DFT-HSE06 gives La4MgTe7 (Cm) a theoretical band gap of 0.86 eV.

DFT-r2SCAN gives LaCoSb2 (I4/mmm) an average Bader charge of La of 1.52 e, an average Bader charge of Co of -0.20 e and an average Bader charge of Sb of -0.66 e.

DFT-HSE06 predicts that Na2CaLuF8 (I-4m2) has a maximum magnitude of the atomic-sphere moment μ(F) of 0.13 μB.

DFT-r2SCAN gives SrPdIrO6 (P-31c) a principal EFG component V_zz at the Sr site of -5.26 ×10²¹ V/m², an asymmetry parameter of the electric field gradient at Sr of 0.00, a Sr NQCC (absolute value) of 38.8 MHz, a highest zero-field quadrupole resonance frequency of the Sr nuclei of 6.46 MHz, a principal EFG component V_zz at the O site of -8.38 ×10²¹ V/m² and an asymmetry parameter of the electric field gradient at O of 0.80.